At the DFT-r2SCAN level, Nd₂W₂O₇(TeO₃)₂ [P1̄] shows a density of 7.00 g/cm³ and an energy above competing phases of -15 meV/atom.
According to DFT-r2SCAN, OsSbTe [P2₁/c] has a density of 10.82 g/cm³ and a cohesive energy of 4.44 eV/atom. Measurements on OsSbTe (P21/c) find a density of 10.96 g/cm³ (arsenopyrite type, 298 K, X-ray density).
At the r²SCAN+U level, elpasolite K₂NaFeF₆ shows a density of 3.16 g/cm³ and an energy above competing phases of -37 meV/atom.
At the DFT-r2SCAN level, ZnIn₂SiP₄ [I4̄2m] shows a density of 4.18 g/cm³ and a cohesive energy of 3.42 eV/atom.
According to r²SCAN+rVV10, La₆InGa [P4/mmm] has a density of 6.88 g/cm³ and a states at Fermi level of 1.509 per eV per atom.
At the r²SCAN+rVV10 level, Rb₂AgRhI₆ [P3̄m1] (treated as non-magnetic) shows a density of 5.01 g/cm³ and a cohesive energy of 2.77 eV/atom.
According to DFT-r2SCAN, ZnPt₃O₆ [Cmmm] has a density of 11.06 g/cm³, an energy above competing phases of -33 meV/atom and a cohesive energy of 4.41 eV/atom.
According to DFT-r2SCAN, Mg₅Ga₃ [C2/m] has a density of 3.45 g/cm³, an energy above competing phases of 29 meV/atom, a cohesive energy of 2.26 eV/atom and a states at Fermi level of 0.41 per eV per atom.
At the r²SCAN+rVV10 level, Cs2S2 [Immm] shows a density of 3.30 g/cm³, an energy above competing phases of 12 meV/atom and a cohesive energy of 3.08 eV/atom. When it is measured, the density is 3.83 g/cm³.
At the DFT-r2SCAN level, Mg2ZnAs2 [P3m1] shows a density of 4.38 g/cm³ and a cohesive energy of 2.73 eV/atom.
According to DFT-r2SCAN, ScNi₄B [P6/mmm] has a density of 7.03 g/cm³, an energy above competing phases of 12 meV/atom, a cohesive energy of 5.25 eV/atom and a states at Fermi level of 0.42 per eV per atom.
According to r²SCAN+rVV10, Na₅CaSnSb [P6̄m2] has a density of 2.72 g/cm³, an energy above competing phases of 28 meV/atom and a cohesive energy of 2.23 eV/atom.